First-principles data

According to rev-vdW-DF2, the band of the C-C stretch of CH3 bonded to C (mixed with the rock of CH3 bonded to C; bend of CH bonded to two C and Ru; one mode per cell) at the reacting site after the step Ru(EtCp)2 → C14H17Ru* + H* (Ru(EtCp)2 dissociates at a C-H bond of an ethyl's CH3) on Ir(111) + 1/4 ML O (fcc hollows, 2×2) (1.0 nm² cell) (remark: such values missed their lab check in r2SCAN+rVV10; the product may have lower forms) has a harmonic wavenumber of 964 cm-1. According to r2SCAN+rVV10, the reaction Sn-O-H* + Sn(NMe2)4 → Sn-O-Sn(NMe2)3* + HNMe2 (next cycle's ligand exchange; following O-H* + SnCl4 → O-SnCl3* + HCl and then O-SnCl3* + H2O → O-SnCl2(OH)* + HCl and then O-SnCl2(OH)* + H2O → O-SnCl(OH)2* + HCl and then O-SnCl(OH)2* + H2O → O-Sn(OH)3* + HCl; the grafted Sn is bonded to one O and one OH of the surface) on SiO₂(101) (α-cristobalite, 4.9 single silanols/nm²) (1.63 nm² cell) (remark: the starting surface has a lower form) has a length of the new Sn-O bond in the product of 2.01 Å. At the PW6B95-D3(BJ)//ωB97X-D3(BJ) level, the gas-phase addition MoO2Cl2 + SiCl(CH3)3 → MoO(Si(CH3)3(O))Cl3 (remark: not checked against measurements) shows a reaction enthalpy at 298 K of -33.9 kJ/mol. At the LAK on r2SCAN geometries level, an O atom (bonded to 1 In, 1 Ga and 2 Zn at 1.85 to 2.30 Å) in amorphous In-Ga-Zn oxide (In:Ga:Zn = 2:3:1) (defect-free, quenched sample 5) (remark: such values missed their lab check; a learned potential made the glass) shows a quadrupole coupling C_Q of ¹⁷O of 3.02 MHz. According to ωB97X-D3(BJ), the insertion reaction MoI₄ + SiCl₂ → Mo(SiCl₂I)I₃ in the gas phase (remark: the bond is only partly broken in the product) has a Mo-I distance (broken bond, in the product) of 2.91 Å, a Mo-I Mayer bond order (broken bond, in the product) of 0.54, a Mo-Si distance (new bond in the product) of 2.39 Å, a Mo-Si Mayer bond order (new bond in the product) of 1.02, a Si-I distance (new bond in the product) of 2.47 Å and a Si-I Mayer bond order (new bond in the product) of 0.92. At the r2SCAN+rVV10 on rescaled PBEsol geometries level, the step running along the [001] direction on the (110) facet of cubic Rh (Fm3̄m, No. 225) (unreconstructed, one layer high) (remark: this method missed its lab check; run without spin, though a magnetic state lies lower; not converged with the slab's thickness or the k-mesh) shows a step formation energy per length (extrapolated to an isolated step from terraces 4.0 to 14.7 Å wide) of 76.2 meV/Å. According to DFT-PBEsol, a superlattice of alternating (111) layers of perovskite SrTiO₃ and BaZrO₃ (2 and 2 cation planes in turn, stress-free) (remark: not checked against measurements) has an energy relative to 0.5 perovskite SrTiO3 + 0.5 perovskite BaZrO3 of 143.5 meV per formula unit. According to DFT-r2SCAN, Ir on Zn's site in zinc-blende ZnS (F-43m) (remark: the spin is unsure) has a local moment on the Ir atom (charge -1, in its PAW sphere) of 1.23 μB and a local moment on the Ir atom (charge -2, in its PAW sphere) of 0.65 μB. At the PBE0-D3(BJ) on r2SCAN+rVV10 geometries level, the reaction Hf-O + H2S → Hf-SH + H-O of one molecule with one Hf-O bond in HfO₂ in the amorphous state (at one 2.01 Å bond picked as typical, with the attacked Hf bonded to 5 O, and the leaving O to 3 Hf at angles of 104° and 137° to the bond) (remark: a learned potential made the glass; the attacked bond doesn't fully break) shows a calculated gap of the cell at Γ (at the transition state) of 5.69 eV and a calculated gap of the cell at Γ (in the product) of 6.10 eV. According to transition-state theory on RPBE//r2SCAN+rVV10, the etch step (*C)2CH2 + H(g) → (*C)CH3 + *C• (H• breaking the C-C back bond; once the site has reacted with 1 H2) on diamond(111), with one H on each top C atom (0.88 nm² cell) (remark: r2SCAN+rVV10 missed its lab check on barriers; semilocal DFT tends to lower or remove radicals' barriers) has a log10 of the rate of crossing the barrier in s⁻¹ (from the gas at 1 Torr, per free site, 25 °C) of -12.3, a log10 of the rate of crossing the barrier in s⁻¹ (from the gas at 1 Torr, per free site, 250 °C) of -4.9 and a log10 of the rate of crossing the barrier in s⁻¹ (from the gas at 1 Torr, per free site, 600 °C) of -0.9. At the ωB97M-V with measured sublimation enthalpies level, the reaction Co(CO)3(NO)(g) + O3(g) → Co(s) + 3 CO2(g) + NO(g) (remark: this method missed its lab check) shows a reaction enthalpy at 298 K of -10.07 eV. At the ωB97M-V/C-PCM//B3LYP-D4 level, the aqueous cleavage of the Si-C bond of Si(OH)2F-CH2SiH3 (a cluster model of SiC or SiCO) by OH⁻ with N(CH3)4⁺ (3 further explicit waters, etchant at 1 mol/L, its parts already together, associative path) (remark: this method missed its lab check; the change with temperature is unreliable) shows a log10 of the Eyring rate per bond in s⁻¹ (80 °C, 1 mol/L of preassociated etchant) of -3.6. According to B2GP-PLYP-D3(BJ)//ωB97X-D3(BJ), WOCl₄·OC4H8 → WOCl₃·OC4H8 + Cl, isolated molecules (thf: tetrahydrofuran) (remark: not checked against measurements) has a bond dissociation energy at 0 K of 2.73 eV. At the r2SCAN+rVV10 level, wurtzite GaN with Mg on 8.33% of the cation sites and Zr on 8.33% of the cation sites ((0001) film at -2% biaxial strain, one quasi-random Ga40Mg4Zr4N48 cell, uniform polarization reversal through the layered hexagonal structure) (remark: this method missed its lab check; real films switch at far lower fields) shows an intrinsic coercive field from the path's steepest slope (forward) of 42.6 MV/cm and an intrinsic coercive field from the path's steepest slope (backward) of 42.1 MV/cm. At the DFT-PBEsol level, a free-standing (110) slab, 1.1 nm thick, of cubic Ni (Fm3̄m, No. 225) (9 atomic layers) shows a largest atomic magnetic moment of 0.74 μB, a lowest atomic magnetic moment (negative if opposed to the largest) of 0.61 μB and a net sum of the atomic magnetic moments (per 9-atom cell) of 5.93 μB. According to PBE0-D3(BJ)/SMD//B3LYP-D4, the Si-Si bond of SiH-Si at a corner of an H-terminated ten-atom silicon cluster (a (111) surface model), oxidized by H₂O₂ in the presence of HF in water (3 further explicit waters, etchant at 1 mol/L, its parts already together, one-step oxidation) (remark: this method missed its lab check; the change with temperature is unreliable) has a log10 of the Eyring rate per bond in s⁻¹ (80 °C, 1 mol/L of preassociated etchant) of -5.9.